DFT results

Compound, Space group, System, Functional, Remark, Result, expt.
IrPdSi₂, "Pmc2₁, no. 26", "(010)-oriented surface, 18.2-Å-thick slab", optB88-vdW, doubtful: it includes the strain energy of another functional's geometry, specific surface energy 1.98 J m⁻², -
cubic perovskite SrTiO₃, -, "Cu atom occupying a Ti lattice site (Cu_Ti), 1 in every 7 substituted", r2SCAN, -, lattice constant a 3.911 Å; mean dopant–neighbour distance over the 6 closest atoms 1.977 Å; lattice volume change on a per-atom basis -0.194 %, -
V₂CrMn, "P4/mmm, no. 123", "Mo atom occupying a Mn lattice site (Mo_Mn), 1 in every 8 substituted", HSE12, -, electronic DOS in a window of about ±0.4 eV centered on the Fermi energy 0.465 states/eV per atom, -
Sr₂ScSbO₆, -, "film with its surfaces parallel to the (010) planes, ~11 Å thick", HISS+SOC, -, theoretical bandgap 4.44 eV, -
RbMnO₂, "P1̄, no. 2", "S atom occupying an O lattice site (S_O) (site 4 of 6), 1 in every 12 substituted", r2SCAN, not the ground state, theoretical maximum bandgap in the neighbourhood of the Fermi energy 1.393 eV; theoretical energy of the lowest unoccupied state relative to the highest occupied state 1.393 eV, -
BaZnSi, "P6₃/mmc, no. 194", "(112̄0)-oriented surface, 8.6-Å-thick slab", BEEF-vdW, -, electron affinity 3.14 eV, -
hexagonal YGaO₃, "P6₃cm, no. 185", "Rh atom occupying a Ga lattice site (Rh_Ga), 1 in every 6 substituted", r2SCAN+rVV10, doubtful: it includes the strain energy of another functional's geometry, substitution energy E_sub 4.57 eV, -
La4PdZn, P4/mcc, "(101) surface, 7.0 Å film", PET-OMAD-S (machine-learned potential), -, specific surface energy 0.63 J m⁻², -
WMo₂ReS₈, "Cm, no. 8", -, optB88-vdW, doubtful: it includes the strain energy of another functional's geometry, E_form -0.90 eV per atom, -
cubic Y₂O₃, -, "vanadium atom occupying an Y lattice site (site 1 of 2), 1 in every 16 substituted", PBEsol, -, substitution energy E_sub 4.48 eV, -
ordered Mg₀.₅Zn₀.₅O, "Pmma, no. 51", -, HSE06, -, theoretical bandgap 4.34 eV, Mg0.5Zn0.5O (alloy): band gap = 4.5 eV (film)
CsNaMgO2, C2/c, "(001) surface, 9.7 Å film", r2SCAN, -, ionization potential (IP) 3.26 eV, -
KLiNb₂O₆, "R3, no. 146", -, PBEsol, -, V/N 12.4 Å³/atom, -
Zr₂CuS₄, "I4₁/amd, no. 141", "Au atom occupying a Cu lattice site (Au_Cu), 1 in every 4 substituted", HSE06, -, electronic DOS in a window of about ±0.4 eV centered on the Fermi energy 0.309 states/eV per atom, -
In5N2As3, Cm, -, MS-PBEl, -, electronic DOS in a window of about ±0.4 eV centered on the Fermi energy 0.049 states/eV per atom, -
Hf₅Rh₄Zn, "P4/mmm, no. 123", "Zr atom occupying a Hf lattice site (Zr_Hf) (site 1 of 3), 1 in every 20 substituted", PET-MAD-S 1.6 (machine-learned potential), -, substitution energy E_sub 0.13 eV, -